DFT results

| formula | symmetry | case | functional | remark | result |
|---|---|---|---|---|---|
| bismuth indium nickel oxide BiInNi2O6 | R3 | - | AM05+U | doubtful: the cells may be in different spin or electronic states, so their differences needn't come from the stated change | N(E) within ~0.4 eV of EF 0.395 states/eV per atom |
| LiSbS | P21/m | (010) surface, 19.6 Å film | HSE06 | - | theoretical Eg 0.0 eV |
| HfZrBiSb | P-3m1 | (11-20) surface, 10.3 Å film | HSE06 | - | work function φ 3.9 eV |
| intermetallic Sr8Ag | I4/mmm | (1 0 0) surface, film 6.8 angstroms in thickness | optB88-vdW | - | work function φ 2.7 eV |
| intermetallic Hf4Mo3 | C2/m | - | HISS | - | N(E) within ~0.4 eV of EF 0.768 states/eV per atom |
| ordered NaCl0.8Br0.2 | C2/m | (1 1 0) surface, film 7.6 angstroms in thickness | r2SCAN | - | VBM depth below vacuum 6.7 eV |
| ordered SiTe1.5S0.5 | P1 | - | HSE06+D3(BJ) | doubtful: the cell and its end members may not have kept one structure | ΔH_mix relative to SiS2 (Ibam) and SiTe2 (Ibam) 31.65 meV/atom |
| 6R-TaS2 | R3m | Cu substituting for Ta (site 1 of 2), 1 in 8 | rev-vdW-DF2 | - | N(E) within ~0.4 eV of EF 0.515 states/eV per atom |